Simulation summary

[r2SCAN+rVV10] C2H3CuO2 (P21/m, #11) (remark: has imaginary modes; without LO-TO splitting): top zone-centre optical mode = 3173 cm⁻¹
[r2SCAN + spin-orbit coupling] CaTiTeO6 (P312, #149), hole carriers (remark: The holes are so heavy that they may hop rather than move in bands, which the calculation assumes): Seebeck coefficient (1e+18 cm⁻³ doping, 900 K) = 872 uV/K, Seebeck coefficient (1e+19 cm⁻³ doping, 900 K) = 674 uV/K, Seebeck coefficient (1e+20 cm⁻³ doping, 900 K) = 475 uV/K, Seebeck coefficient (1e+21 cm⁻³ doping, 900 K) = 277 uV/K
[HSE06 + spin-orbit coupling] AlSiP3 (Pnma, #62): conductivity-to-relaxation-time ratio (undoped, a direction, 600 K) = 0.0020 ×10¹⁸ per Ω m s, conductivity-to-relaxation-time ratio (undoped, a direction, 900 K) = 0.059 ×10¹⁸ per Ω m s, b-axis electrical conductivity per relaxation time σ/τ of the undoped material at 600 K = 0.00069 ×10¹⁸ per Ω m s, b-axis electrical conductivity per relaxation time σ/τ of the undoped material at 900 K = 0.020 ×10¹⁸ per Ω m s, intrinsic σ/τ along c at 600 K = 0.0016 ×10¹⁸ per Ω m s, intrinsic σ/τ along c at 900 K = 0.047 ×10¹⁸ per Ω m s
[r2SCAN] Cs3(B12H12)Cl (R-3m): Cs c-axis RMS displacement at 298 K = 0.175 Å, rms thermal displacement of Cs atoms normal to the c axis at 298 K = 0.163 Å, B c-axis RMS displacement at 298 K = 0.138 Å, rms thermal displacement of B atoms normal to the c axis at 298 K = 0.131 Å, H c-axis RMS displacement at 298 K = 0.198 Å, rms thermal displacement of H atoms normal to the c axis at 298 K = 0.188 Å
[r2SCAN] Pd6Sn2As (P-62m, #189): Drude plasma energy = 4.3 eV, root-mean-square Fermi velocity = 0.77 ×10⁶ m/s, D(EF) including both spins = 0.19 per eV per atom, dimensionless electron–phonon coupling (EPC) strength λ = 0.23, transport e-ph coupling strength (λtr) = 0.25, phonon energy at 50% of the integrated transport EPC strength λtr = 8.8 meV
[r2SCAN+rVV10 and r2SCAN] ZnInGaTe3S (P1, #1) (remark: signs depend on the cell's orientation): piezoelectric charge constant (d21) = -1.4 pC/N, piezoelectric charge constant (d22) = 2.0 pC/N, piezoelectric charge constant (d23) = 0.0 pC/N, piezoelectric charge constant (d24) = 3.5 pC/N, piezoelectric charge constant (d25) = 4.4 pC/N, piezoelectric charge constant (d26) = 0.0 pC/N
[r2SCAN+U and HSE06] Cr(SO4)F (C2/c): static εr = 6.5
[r2SCAN+rVV10 and r2SCAN] Ag2HgI4 (P-42m, #111): maximum thickness-shear-mode (TSM) coupling coefficient k² = 16.0 %, largest thin-film piezoelectric coefficient e31,f = 0.39 C/m², maximum energy harvesting figure of merit = 1.8 GPa
[r2SCAN] Zr9Mo4O3 (P63/mmc): frequency-pressure slope of the highest phonon mode = 4.7 cm-1/GPa, −d ln ω_max/d ln V = 1.64, minimum of −∂ln ωi/∂ln V over modes with ωi ≥ 50 cm-1 = 0.6, bulk modulus = 164 GPa
[r2SCAN] Ca3(BH4)3(BO3) (Cmc21, #36): calculated minimum direct band gap = 5.22 eV
[r2SCAN+rVV10 and r2SCAN] TeS2 (C2, #5): averaged LO-phonon energy ELO = 23 meV
[HSE06 + spin-orbit coupling] In2SnS (I-42d, #122), hole carriers: Seebeck coefficient (1e+18 cm⁻³ doping, 900 K) = -119 uV/K, Seebeck coefficient (1e+19 cm⁻³ doping, 900 K) = -34 uV/K, Seebeck coefficient (1e+20 cm⁻³ doping, 900 K) = 310 uV/K, Seebeck coefficient (1e+21 cm⁻³ doping, 900 K) = 170 uV/K
[r2SCAN] Ba2Ca(BO3)2 (R-3m, #166), at 300 kelvin: lattice thermal conductivity along the a axis = 1.3 W m-1 K-1, lattice thermal conductivity along the b axis = 1.3 W m-1 K-1, c-axis phonon thermal conductivity kph = 0.97 W m-1 K-1
[r2SCAN+rVV10] RbEu2Br5 (I4/mcm), at 300 K: median group velocity of heat-carrying phonons along the direction of highest thermal conductivity = 1.4 km/s, median lifetime of heat-carrying phonons along the direction of highest thermal conductivity = 4.4 ps
[r2SCAN] Sr3Al4O9 (P-1, #2): frequency of the strongest IR mode = 772 cm⁻¹, IIR of the strongest band = 1016 km/mol, total intensity of the IR-active modes = 9195 km/mol, maximum polar LO phonon wavenumber = 909 cm⁻¹
[r2SCAN] Sr2Sn3O8 (P63mc, #186): Sr c-axis RMS displacement at 298 K = 0.089 Å, rms thermal displacement of Sr atoms normal to the c axis at 298 K = 0.090 Å, Sn c-axis RMS displacement at 298 K = 0.087 Å, rms thermal displacement of Sn atoms normal to the c axis at 298 K = 0.067 Å, O c-axis RMS displacement at 298 K = 0.101 Å, rms thermal displacement of O atoms normal to the c axis at 298 K = 0.087 Å